Calculated properties

monoclinic HfO₂(001) after amination, with bridge-bonded NH₂ at 3.8 nm⁻² and bridge-bonded OH at 3.8 nm⁻², F atom (in F5Mo; bonded to Mo; F-Mo 1.88 Å; one of 4 alike) of reacted MoF6 (split into F5Mo (on O) and F (on Hf)), θ = 0.95 nm⁻² by PBEsol ΔSCF on r2SCAN+rVV10 geometries (remark: not checked against measurements; the surface is metastable, as it has a lower form; other products may be lower) -> F 1s binding energy shift relative to F bonded to Mo in gas-phase MoF₆ -3.76 eV
gas-phase reaction InCl₂I + HI → InClI₂ + HCl by ωB97X-D3(BJ) -> entropy of reaction at 298 K and 1 bar -4.2 J/(mol K), ZPE contribution to the enthalpy of reaction 2.3 kJ/mol
thermal MoSi₂ ALD on the Si termination of hexagonal MoSi₂(10-11) with MoO₂Cl₂ in the first half-cycle and Si₃H₈ in the second, doses: 10 Pa for 2 s then 100 Pa for 10 s, with 5 s purges by a mean-field microkinetic model on r2SCAN+rVV10//rev-vdW-DF2 (worse than guessing on published processes) (remark: this model missed its lab check; some by-products' volatility is assumed; saturation is unsure, as dense layers rebuild the surface; no growth of MoSi2, with solid SiO2 favoured; that may be false, as this functional puts deposition too far uphill; not yet steady) -> net Mo gain per ALD cycle at a substrate temperature of 300 °C 0.00 atoms/nm², net Si gain per ALD cycle at a substrate temperature of 300 °C 0.00 atoms/nm²
ZnO(0001) (wurtzite, hydroxylated, 5.6 bridging OH/nm²), surface Zn atom (bonded to 4 O, and to N of the adsorbate; 1.1 Å below the adsorbate-free surface's top heavy atom) beside the adsorbed product of the step O-H* + Sn(iPr)(NMe2)3 → O-Sn(iPr)(NMe2)2* + HNMe2, θ = 0.92 nm⁻² by r2SCAN+rVV10 (remark: the slab has an unscreened polarization field; the product may have lower forms) -> shortest Zn–O bond length 1.99 angstrom, maximum bond distance r_max(Zn–O) 2.26 angstrom, bond length between surface Zn and adsorbate N 2.19 angstrom
hydroxylated monoclinic ZrO2(-111), with 4.5 bridging OH per nm², C atom (bonded to O and Co; one of 6 alike) of intact adsorbed dicobalt hexacarbonyl tert-butylacetylene, coverage 0.75 per nm² by r2SCAN ΔSCF on r2SCAN+rVV10 geometries (remark: not checked against measurements; at best metastable, as a reacted form is lower) -> initial-state part of the C 1s shift (relative to C bonded to O and Co in gaseous CCTBA, a mean over 6 such atoms) 0.28 eV
Si-Si cleavage by HF₂⁻(aq) in silicon modeled as the SiH₃-SiH₃ cluster, 2 additional explicit H₂O, etchant at 1 mol L⁻¹, associative reaction path by ωB97M-V/SMD//B3LYP-D4 (remark: this method missed its lab check) -> contribution of the gas-phase electronic energy to Δ‡G at T = 25 °C 33.6 kJ/mol, continuum solvation component of the Gibbs free energy barrier at 25 °C 18.5 kJ/mol, ΔZPVE term in ΔG‡ (25 °C) -0.5 kJ/mol, thermal enthalpy contribution to ΔG‡ at 25 °C 1.6 kJ/mol, contribution of the entropy of activation to ΔG‡ at 25 °C (−TΔS‡) 39.2 kJ/mol
Co substituting for Ti at the coherent interface of C54 TiSi2(001) with O-terminated α-quartz SiO2(0001), substituting for Ti 1.3 Å from the interface plane, one solute atom per 0.59 nm², matched at 1:1 surface cells, rotated by 0.1°, SiO2 strained by -2.9% and -3.4%, with a the shortest axis and c the longest by r2SCAN (remark: not checked against measurements; an idealized interface, with no sites tried inside the SiO2) -> solute segregation energy, referenced to a substitutional site in bulk TiSi₂ (negative values favour segregation) -1.07 eV
β-Ga2O3 in C2/m, C on O's site next to Si on Ga's site, charge 0, at a 3-fold site of O and a 4-fold site of Ga, C1 symmetry, atom: the defect's Si, with 3 O and 1 C as neighbours by r2SCAN -> on-site force constant along the stiffest axis (all other atoms fixed) 41.6 eV/Å², on-site force constant along the intermediate principal axis (all other atoms fixed) 35.3 eV/Å², smallest eigenvalue of the on-site force-constant matrix with all other atoms held fixed 33.4 eV/Å²
freestanding Hf₀.₅Zr₀.₅O₂ membrane with (110) faces and 7 cation layers, derived from the tetragonal P42/nmc polymorph, indices defined for lattice constants 3.6, 3.6, 5.2 Å, hafnium and zirconium occupying alternate planes, nothing adsorbed by LDA on r2SCAN+rVV10 geometries (remark: not checked against measurements; the film left that phase as it relaxed, and what it became depends on the search) -> magnitude of the vacuum-level offset between the two faces 0.06 eV
reaction chd* → cyclo[CH₂CHCHCHCHCH]* + H* on Mo(110) precovered with 3.6 N(CH₃)₂ per nm², 1.12 nm² cell, chd: 1,3-cyclohexadiene by rev-vdW-DF2 (remark: this method missed its lab check on clean surfaces' barriers; the layer rearranges into a higher form than its reference, and a lower one may exist) -> Ea from the adsorbed reactant 0.23 eV, ΔΔE_TS (covered − clean, each vs. gas phase) 1.49 eV
clean Rh(111), gain peak (mostly the C-H stretch of CH3 bonded to two Rh; the lower in wavenumber of 2 such) in the infrared difference spectrum (after less before, reacting groups only, field normal to the surface, 20 cm-1 line width) of the step AlMe3 → AlMe2* + Me*, A_cell = 1.0 nm² by r2SCAN+rVV10 (remark: not checked against measurements; the product may have lower forms) -> increase in infrared intensity per cell (equivalent single line of the same height) 1.0 km/mol
a-GaZnO (Ga:Zn = 1:2), O atom (bonded to 1 Ga and 3 Zn; 3.03 Å from the defect) at an O vacancy with one H 4.0 Å away (charge -1; as H on metal; the missing O was bonded to 1 Ga and 2 Zn; the metals nearest to the vacant site are Zn at 1.4 Å, Zn at 1.7 Å, Ga at 2.1 Å, Ga at 3.1 Å and Zn at 3.2 Å) by LAK on r2SCAN geometries (remark: such values missed their lab check; a learned potential made the glass; metals trap two of the electrons, and in HSE06 such forms are almost never as stable as charge +1; the sign means little, as η is near 1) -> oxygen-17 quadrupolar coupling C_Q 2.02 MHz
indium phosphide in F-43m, P vacancy at the In-core 30° Shockley partial, Burgers vector 1/6⟨112⟩, line along ⟨110⟩, glide plane (111), core structure: glide set, with its core atoms paired along the line, one defect per 16.7 Å of line by r2SCAN (remark: not checked against measurements) -> Fermi level above the bulk VBM at which the defect in the bulk changes between charge states +1 and -1 0.76 eV
amorphous multicomponent oxide with In, Ga and Zn cations in a mole ratio of 1:1:2, O atom (bonded to 2 Ga and 1 Zn; 3.43 Å from the defect) at an O vacancy (charge +2; the missing O was bonded to 2 Ga and 1 Zn; nearest metals Zn at 2.6 Å, Ga at 2.9 Å, Ga at 3.0 Å, Zn at 3.1 Å and Zn at 3.2 Å) by r2SCAN (remark: such values missed their lab check; a learned potential made the glass; includes a lasting rearrangement of the glass) -> oxygen-17 quadrupolar coupling C_Q 6.31 MHz, EFG tensor asymmetry 0.73
AlCl₂I* → AlClI* + Cl* step on the (001) face of Al/Cu-terminated η2-CuAl, indexed with b < c < a by optB88-vdW//rev-vdW-DF2 (remark: the same calculation in rev-vdW-DF2 missed its lab check; the saddle is mainly another motion than the bond's breaking) -> Ea from the adsorbed reactant 0.42 eV, transition-state energy relative to the gas-phase reactant -1.97 eV
vanadium nitride in P-6m2, Au substitutional on vanadium, chemical-potential range limited by precipitation of the pure elements or by vacancies forming spontaneously, without other compounds as competing phases by PBEsol on r2SCAN geometries (remark: not checked against measurements) -> solution energy of Au under V-rich conditions, relative to bulk Au 7.47 eV, solution energy of Au under N-rich conditions, relative to bulk Au 4.71 eV
isolated neutral Hf–Hg atom pair, most stable electronic state found within the spin-unrestricted approach by scalar-relativistic r2SCAN -> net number of unpaired spins at a separation of 1.6 Å 4, net number of unpaired spins at a separation of 1.8 Å 4, net number of unpaired spins at a separation of 2 Å 4, net number of unpaired spins at a separation of 2.2 Å 2, net number of unpaired spins at a separation of 2.4 Å 2, net number of unpaired spins at a separation of 2.6 Å 2
dissociation of adsorbed CH₃CH₂I into adsorbed C₂H₅ and I on Cl-precovered Ru(0001) (5.9 Cl atoms per nm²), lateral cell area: 1.02 nm² by RPBE//rev-vdW-DF2 (remark: any barrier to entering the layer is left out) -> transition-state energy relative to the gas-phase reactant 1.14 eV
amorphous InGaZnO4 (cooled at 3 K/ps), metal atom (of those within 4 Å) whose 1s level changes most at interstitial H (charge +1) by r2SCAN (remark: such values missed their lab check; a learned potential made the glass; some sites include a lasting rearrangement of the glass) -> mean abs(C_Q) of ⁷¹Ga for 8 sites with Ga as that atom 17.6 MHz, absolute ⁷¹Ga C_Q (lowest of 8 sites where that metal is Ga) 3.2 MHz, absolute ⁷¹Ga C_Q (highest of 8 sites where that metal is Ga) 33.1 MHz, standard deviation (1σ) of the magnitude of the ⁷¹Ga quadrupolar coupling constant C_Q over 8 sites where that atom is Ga 10.0 MHz
reaction Ni(tmeda)Cl* + AlH3Cl* → NiH(tmeda)Cl* + AlH2Cl* on Al-terminated NiAl(100), tmeda: tetramethylethylenediamine by rev-vdW-DF2 (remark: this method puts whole depositions too far uphill) -> reaction energy with each species adsorbed separately -0.10 eV
a shorted capacitor of wurtzite Al0.67Sc0.33N (0001) between Pt(111) electrodes, 8 cation planes thick, ordered alloy with zigzag chains of the rarer cation, fcc Pt strained to fit the film, abrupt single-domain model, with Hf in place of all the outermost cations at its top interface, polarized toward the top interface by r2SCAN+rVV10 (remark: not checked against measurements) -> out-of-plane zero-field polarization of the structure at the film center, relative to the layered hexagonal phase 100.5 μC/cm2, D-field in the middle of the film 98.8 μC/cm2, out-of-plane strain εzz in the middle of the film (vs. bulk at the same in-plane lattice constants) -0.6 %, bulk ⟨Δz⟩ (mean out-of-plane polar cation–anion offset) 0.50 angstrom
H_i in the interfacial region of HfO₂ on Ge(001), lower Ge(001)/HfO₂ interface 2, 2.3 Å into the Ge, charge +1 bonded to 2 Ge, charge -1 bonded to 1 Ge by HSE06 (remark: one site in one model; one charge is only metastable; its depth differs with its charge; this method missed its lab check; includes rebonding) -> 1D configuration coordinate offset ΔQ, charge states +1/-1 20.7 amu^½ Å
the gas-phase dissociative electron attachment e⁻ + Nb(iPr)F4 → Nb(iPr)F3⁻ (rearranged) + F by B2GP-PLYP-D3(BJ)//ωB97X-D3(BJ) (remark: not checked against measurements; a ground state's spin is unsure) -> thermochemical reaction threshold ΔE(0 K) 4.44 eV
ZrSi2 in Cmcm, Mg migration by the vacancy mechanism, on Si's site, paired with a vacancy of Si, axes c < a < b by RPBE on r2SCAN geometries (remark: not checked against measurements) -> Eb(solute–vacancy), with Eb > 0 for attraction -0.13 eV